[rVV10] As5P3 [P3m1], +2% uniaxial strain along [11-20]: minimum optical phonon frequency ω_min at the Γ point (imaginary modes negative) = 78.03 1/cm
[PBEsol] SrPdBi2O6 [R3, no. 146]: minimum optical phonon frequency ω_min at the Γ point (imaginary modes negative) = 75.71 1/cm
[PBEsol] K2SrZn2S4 [C2/m, no. 12]: minimum optical phonon frequency ω_min at the Γ point (imaginary modes negative) = 57.03 1/cm, direction-averaged optical dielectric constant = 4.403, orientationally averaged refractive index in the long-wavelength limit = 2.098
[vdW-DF-C09] rock-salt InP [Fm-3m], +1% biaxial strain in the (110) plane: minimum optical phonon frequency ω_min at the Γ point (imaginary modes negative) = 150.8 1/cm
[HSE06] scandium dioxide (ScO2) [C2/m, no. 12], uniaxial strain ∥ [100]: +3%: minimum optical phonon frequency ω_min at the Γ point (imaginary modes negative) = 205.5 1/cm
[PBEsol] ordered Sn0.5Ge0.5InN2 [I-42m, no. 121]: minimum optical phonon frequency ω_min at the Γ point (imaginary modes negative) = 77.18 1/cm
[PBEsol] CoPd3 [P4/mmm, no. 123], (001)-plane biaxial strain: +2%: minimum optical phonon frequency ω_min at the Γ point (imaginary modes negative) = 117.7 1/cm
[rVV10] fluorine (F) [I4/m, no. 87], pressurized to 1 GPa: minimum optical phonon frequency ω_min at the Γ point (imaginary modes negative) = -79.42 1/cm
[PET-OMat-S (machine-learned potential)] CaZrIr [P4/nmm, no. 129]: minimum optical phonon frequency ω_min at the Γ point (imaginary modes negative) = 73.38 1/cm
[PBEsol] LaLuScCd3 [I4/mmm, no. 139], keeping the LaLuScAg3 lattice: minimum optical phonon frequency ω_min at the Γ point (imaginary modes negative) = 27.71 1/cm
[PBEsol] Cs2MgH4 [I4/mmm, no. 139], +1.6% [100] uniaxial strain, lateral dimensions fixed: minimum optical phonon frequency ω_min at the Γ point (imaginary modes negative) = 61.52 1/cm
[HSE06] LaYAuZn [F-43m, no. 216]: minimum optical phonon frequency ω_min at the Γ point (imaginary modes negative) = 54.81 1/cm
[PBEsol] NbRh [P4/mmm], +1.6% biaxial strain in the (100) plane: minimum optical phonon frequency ω_min at the Γ point (imaginary modes negative) = 148.0 1/cm
[rev-vdW-DF2] 1T-HfTe2 [P-3m1], at 0.5 GPa: minimum optical phonon frequency ω_min at the Γ point (imaginary modes negative) = 90.60 1/cm
[MACE-MPA-0 (machine-learned potential)] ordered In0.6Al0.4P0.4As0.6 [R3m, no. 160]: minimum optical phonon frequency ω_min at the Γ point (imaginary modes negative) = 35.79 1/cm
[LDA] GaCl [Cmcm] (remark: doubtful: it relaxed to a cell whose proportions differ from the given one's by over 8%): minimum optical phonon frequency ω_min at the Γ point (imaginary modes negative) = 44.85 1/cm
[PBEsol] BaAu2HfSe3S [P1, no. 1]: minimum optical phonon frequency ω_min at the Γ point (imaginary modes negative) = 28.26 1/cm, direction-averaged optical dielectric constant = 8.346, orientationally averaged refractive index in the long-wavelength limit = 2.889
[r²SCAN] CV2 [P-3m1, no. 164], uniaxial strain ∥ [11-20]: +1.2%: minimum optical phonon frequency ω_min at the Γ point (imaginary modes negative) = 227.4 1/cm
[EAM (force field)] TiNiPt5 [P4/mmm, no. 123]: minimum optical phonon frequency ω_min at the Γ point (imaginary modes negative) = 56.89 1/cm
[HSE06] RaCd2As2 [P-3m1, no. 164]: minimum optical phonon frequency ω_min at the Γ point (imaginary modes negative) = 57.32 1/cm
[PBEsol] zinc metatitanate (ZnTiO3) [Cmc2_1, no. 36]: minimum optical phonon frequency ω_min at the Γ point (imaginary modes negative) = 47.39 1/cm, direction-averaged optical dielectric constant = 6.087, orientation-averaged phonon thermal conductivity at 300 K = 2.982 W/(m·K), mean phonon thermal conductivity κph at 300 K, excluding phonon-isotope scattering = 2.993 W/(m·K), orientationally averaged refractive index in the long-wavelength limit = 2.467
[rVV10] PtTe [R-3m, no. 166], (0001)-plane biaxial strain: +1.6%: minimum optical phonon frequency ω_min at the Γ point (imaginary modes negative) = 77.41 1/cm
[PET-MAD-S 1.6 (machine-learned potential)] RbAg5 [P6/mmm, no. 191]: minimum optical phonon frequency ω_min at the Γ point (imaginary modes negative) = 52.01 1/cm
[r²SCAN] HfTiMoPt [P4mm, no. 99]: minimum optical phonon frequency ω_min at the Γ point (imaginary modes negative) = 100.7 1/cm
[HSE06] ScHfN [P-6m2, no. 187]: minimum optical phonon frequency ω_min at the Γ point (imaginary modes negative) = 52.35 1/cm
[SevenNet-0 (machine-learned potential)] MgP2O6 [P-31m], on the lattice of MgAs2O6: minimum optical phonon frequency ω_min at the Γ point (imaginary modes negative) = 162.5 1/cm
[r²SCAN] Mn5Fe [P-62m, no. 189], shear strain of +3.38% between the [11-20] and [1-100] directions: minimum optical phonon frequency ω_min at the Γ point (imaginary modes negative) = -105.8 1/cm
[PBEsol] LaMnSbO6 [P312, no. 149], (10-10)-plane biaxial strain: -1%: minimum optical phonon frequency ω_min at the Γ point (imaginary modes negative) = 120.8 1/cm
[PET-OMat-S (machine-learned potential)] Ir2In3 [P-3m1, no. 164]: minimum optical phonon frequency ω_min at the Γ point (imaginary modes negative) = 82.85 1/cm
[r²SCAN] scandium bromide (ScBr3) [Pm-3m, no. 221]: minimum optical phonon frequency ω_min at the Γ point (imaginary modes negative) = 48.40 1/cm, direction-averaged optical dielectric constant = 3.940, orientationally averaged refractive index in the long-wavelength limit = 1.985, birefringence n∥ − n⊥ relative to the optic axis = 0.000
[PBEsol] Ta5Ge [Cmmm, no. 65], keeping the Ta5Sn lattice: minimum optical phonon frequency ω_min at the Γ point (imaginary modes negative) = 31.41 1/cm
[r²SCAN] ordered Sr2ZnSb0.5As0.5Bi [Cm, no. 8]: minimum optical phonon frequency ω_min at the Γ point (imaginary modes negative) = 40.48 1/cm